Calculated properties

At the r2SCAN meta-GGA level, SrAg4P2 in R-3m shows a partial DOS of Sr 4d states at E_F per eV and Sr atom of 0.11, a partial DOS of Ag 4d states at E_F per eV and Ag atom of 0.014 and a partial DOS of P 3p states at E_F per eV and P atom of 0.099.
According to r2SCAN meta-GGA, Ba2Pt3AuSi4 in No. 115 has a R(450 nm) of 43 %, a R(550 nm) of 60 %, a R(633 nm) of 59 % and a R(650 nm) of 59 %.
At the r2SCAN meta-GGA level, BaPdZn6 in P4/mmm shows a Ba 5p PDOS per atom integrated over occupied states of 6.0, a centre of gravity of the occupied Ba 5p states with respect to the Fermi energy of -13.52 eV, a Pd 4d PDOS per atom integrated over occupied states of 9.7, a centre of gravity of the occupied Pd 4d states with respect to the Fermi energy of -3.20 eV, a Zn 3d PDOS per atom integrated over occupied states of 10 and a centre of gravity of the occupied Zn 3d states with respect to the Fermi energy of -7.36 eV.
According to r²SCAN+rVV10, ordered CuGaTe1.5Se0.5 in No. 5 has an effective mass of holes at 21° to the ab-plane normal of 0.31 m_e, a b-axis hole mass m_h,b of 0.52 m_e and a valence-band hole effective mass at an angle of 21° to a of 0.76 m_e.
According to r²SCAN+rVV10, ordered Mg0.2Cd0.8Te in No. 119 has an electron effective mass m* of 0.13 m_e.
According to r2SCAN meta-GGA, Ca2Rh3PdSn4 in No. 115 has a magnitude of C_Q(Pd) of 94.5 MHz and a Pd NQR frequency ν_NQR (highest line) of 28.4 MHz.
According to r2SCAN meta-GGA, FeNi in C2/m has a ħω_p of 6.49 eV, a v_F,rms of 4.93 ×10⁵ m/s, a λ × ρ_0 of 7.76 ×10⁻¹⁶ Ω m², a minimum plasma frequency of 6.01 eV, a Drude plasma energy (maximum over directions) of 7.08 eV and a resistivity–mean free path product along the best axis of 5.87 ×10⁻¹⁶ Ω m².
According to r²SCAN shifted to the HSE06 gap, magnesium ultraphosphate in No. 64 has a refractive index extrapolated to infinite wavelength of 1.53, an electronic dielectric constant of 2.34, a n(589 nm) of 1.54, a zero-frequency electronic birefringence Δn(0) of 0.022, a birefringence Δn at 589 nm of 0.023 and an Abbe number (ν_d) of 84.